Computed values

Q: What does DFT-r2SCAN give for the 11 non-hydroxyl O atoms (those within 4 Å of the defect) at interstitial H (charge -1; as a hydroxyl; nearest metals Zn at 2.6 Å, In at 2.7 Å, Ga at 2.8 Å, In at 2.9 Å and In at 2.9 Å) in In-Ga-Zn oxide (amorphous, 5:1:6 metal atomic ratio) (remark: not checked against measurements; a learned potential made the glass; it may ionize in a larger cell; metals trap two of the electrons, and in HSE06 such forms are almost never as stable as charge +1; without the cell's charged background, about 0.2 eV higher per unit of positive charge)?
A: The average O 1s XPS binding-energy shift (initial-state approximation, referenced to the same atoms without the defect) is 0.05 eV.

Q: What does LAK on r2SCAN geometries give for an O atom (bonded to 2 In and 1 Zn; 2.68 Å from the defect) at an O vacancy (charge +2; the missing O was bonded to 3 In and 1 Zn; nearest metals In at 2.1 Å, In at 2.4 Å, In at 2.7 Å, Zn at 2.8 Å and Zn at 3.4 Å) in In-Ga-Zn oxide (amorphous, 2:1:3 metal atomic ratio) (remark: such values missed their lab check; a learned potential made the glass; includes a lasting rearrangement of the glass)?
A: The C_Q(¹⁷O) is 4.55 MHz.

Q: What does harmonic transition-state theory on rev-vdW-DF2 give for the reaction Pt(CH3)3(Cp)* → Pt(CH3)3* + (Cp)* on Si-terminated PtSi(011) (axes b < a < c) precovered with 17.7 Pt per nm² (surface cell area 1.58 nm²) (remark: this method missed its lab check on clean surfaces' barriers; an adsorbed state may be short-lived; the barrier may be far too high, as the path may not begin at the reactant's lowest pose; the surface itself rearranges; may be too fast, as any rise to the separated fragments isn't counted)?
A: The log10 of the forward rate coefficient in s⁻¹ at 200 °C is 7.5, the log10 of the forward rate coefficient in s⁻¹ at 300 °C is 8.3 and the log10 of the forward rate coefficient in s⁻¹ at 400 °C is 8.9.

Task: estimate the DFT-r2SCAN result for an As dangling bond (backed by one As, one Ga and one In) with added NH2 near the interface of Al2O3 on As-terminated In0.5Ga0.5As(001) (0.9 Å into the In0.5Ga0.5As from interface 1, the upper As-terminated (001) face of In0.5Ga0.5As against Al2O3) (remark: one site in one model; shallow levels aren't counted; a lower structure may be missing; the passivant also bonds to other atoms; its depth differs with its charge).
Answer: stable charge state across the In0.5Ga0.5As band gap 0.00 e

Task: estimate the r2SCAN on HSE06 geometries result for a complex of Mg substituting for Al and Hf substituting for Al (Mg_Al–Hf_Al) in theta-Al2O3 (charge -1, spin 1/2, on the Al site with 6 O at a mean 1.93 Å and the Al site with 6 O at a mean 1.93 Å, about C1 symmetry, nucleus: Hf with 6 O at 2.05 to 2.26 Å, part of the defect and with the most spin) (remark: hardly checked against measurements for such a metal; the orbital term is left out, and may be large; the isotropic part lacks core polarization).
Answer: isotropic component of the ¹⁷⁷Hf hyperfine tensor 209 MHz and dipolar ¹⁷⁷Hf hyperfine coupling constant T (A∥ = a_iso + 2T) -8.84 MHz

Q: What does r2SCAN+rVV10 give for an unsupported (010) nanosheet comprising 6 cationic layers of orthorhombic Pca21-Hf0.5Zr0.5O2 (polarization along c, Hf and Zr in alternating planes, 2×1 cell, clean surfaces, 2 Y substituting for Hf and 1 O vacancy per 53 Å² cell, dopants in the central layers) (remark: not checked against measurements; the k-mesh can miss a band edge)?
A: The ionization energy of the surface with the higher vacuum level is 8.08 eV, the IP (surface with the lower vacuum level) is 7.94 eV, the electron affinity (E_vac − E_C), higher-E_vac face is 4.47 eV, the electron affinity χ at the face with the lower vacuum level is 4.33 eV and the calculated E_g (counting any surface states) is 3.60 eV.

Task: estimate the DFT-HSE06 result for Ca on Ga's site next to Fe on Ga's site in wurtzite GaN (P63mc) (charge 0, spin 2, about Cs symmetry, nucleus: Ca with 4 N at 2.21 to 2.28 Å, part of the defect, 3.15 Å from the atom with the most spin) (remark: the isotropic part lacks core polarization).
Answer: smallest-magnitude principal value of the ⁴³Ca hyperfine tensor -0.48 MHz, ⁴³Ca principal hyperfine constant A_2 (middle in magnitude) 0.64 MHz and largest-magnitude principal value of the ⁴³Ca hyperfine tensor -0.78 MHz

Task: estimate the LAK on r2SCAN geometries result for anatase TiO2:Ta (I41/amd) with Ta_Ti on 6.25% of Ti sites, 1.8×10²¹ cm⁻³ (neutral dopants on a regular lattice, r2SCAN cell of the dopant-free crystal, SOC off) (remark: not checked against measurements).
Answer: band velocity at the Fermi surface normalized to the undoped band's (corrected for the dopant array's band folding) 1.01, spectral weight retained by the unfolded band at E_F 99 %, Ta contribution to the band at the Fermi level 2.4 % and percentage contribution of the replaced atom to the undoped band at the Fermi level 6.0 %

Q: What does DFT-r2SCAN give for an O atom (bonded to 3 Ga; 3.14 Å from the defect) at interstitial H (charge -1; as a hydroxyl; nearest metals Ga at 2.3 Å, Zn at 2.4 Å, Ga at 2.5 Å, Ga at 2.5 Å and Zn at 2.7 Å) in amorphous gallium-zinc oxide (2:1 Ga:Zn) (remark: such values missed their lab check; a learned potential made the glass; metals trap two of the electrons; includes a lasting rearrangement of the glass)?
A: The C_Q(¹⁷O) is 5.43 MHz and the EFG asymmetry parameter η is 0.20.

Task: estimate the rev-vdW-DF2 result for the band of the symmetric Zn-O stretch of O bonded to Al and three Zn (mixed with the motion of the slab's own bonds; one mode per cell) at the reacting site before the step AlMe2* → AlMe* + Me* (earlier: AlMe3 monomer dissociates at its bond to Me) on clean amorphous InGaZnO4 surface (cell area 1.2 nm²) (remark: not checked against measurements; one small patch, and a learned potential made the glass; less sure, as it couples to atoms that were held).
Answer: infrared band strength per cell for out-of-plane polarisation 11 km/mol

Task: estimate the HSE06 on r2SCAN geometries result for an O atom (bonded to 4 In; 3.18 Å from the defect) at interstitial H (charge -1; as H on metal; nearest metals In at 1.8 Å, In at 2.7 Å, Zn at 2.9 Å, In at 2.9 Å and Zn at 3.5 Å) in amorphous In-Zn oxide (In:Zn = 1:1) (remark: such values missed their lab check; a learned potential made the glass; the structure isn't a minimum in HSE06; usually not the lowest form at this charge).
Answer: C_Q(¹⁷O) 2.26 MHz

Task: estimate the TASK result for a Ga-site vacancy close to the interface of SiO2 on the polar GaN faces (3.3 Å deep in GaN, interface 1, Ga-face (0001) GaN/SiO2) (remark: one site in one model; shallow levels aren't counted; the defect moves or rebonds away from this site).
Answer: preferred charge state in the p-type limit (Fermi level at the GaN VBM) 3 e and charge state with the lowest formation energy for E_F at the CBM of GaN -3 e

Q: What does HISS give for a Se vacancy with added Cl near the interface of amorphous HfO2 on monolayer WSe2 (1.6 Å into the monolayer WSe2 from interface 1) (remark: one site in one model; its depth differs with its charge; the same calculation in HSE06 missed its lab check)?
A: The thermodynamic charge transition level ε(+1/-1) relative to the valence band maximum of monolayer WSe2 is 1.07 eV and the thermodynamic charge transition level ε(-1/-2) relative to the valence band maximum of monolayer WSe2 is 1.13 eV.

Task: estimate the RPBE on rescaled r2SCAN geometries result for the Mn_Cu-O_i pair in Al2Cu (#140) (θ-phase, 96 lattice sites per supercell, pair distance 3.12 Å, sharing 2 host neighbours, O sitting next to 4 Al atoms) (remark: not checked against measurements; the functionals find different magnetic states).
Answer: binding energy of the complex (positive if association is favoured) -0.053 eV

Q: What does RPBE give for WC (#187) (WC-type, uniaxial strain perpendicular to (0001), lateral lattice parameters fixed) (remark: not checked against measurements; in r2SCAN an instability sets in before the peak)?
A: The ideal strength with lateral strains fixed at zero (first peak in true stress) is 100.7 GPa and the critical engineering strain ε_c at peak tensile stress is 27 %.

Q: What does DFT-HSE06 give for oxygen vacancy near the SiO2/Ge(001) interface (interface 2, depth 0.7 Å into a-SiO2, CN(Ge) = 1, CN(Si) = 1) (remark: one site in one model; one charge is only metastable; this method missed its lab check; includes rebonding)?
A: The configuration coordinate displacement ΔQ for the +1/0 transition is 9.6 amu^½ Å.